First-principles data

With r2SCAN+rVV10, we obtain for the reaction BuSH → SBu* + H* (by S-H scission, with the H going to the surface's N; BuSH = butanethiol) on bare TiN(100) (1.16 nm² cell) an interatomic distance across the newly formed H–N bond in the relaxed product of 1.05 angstrom.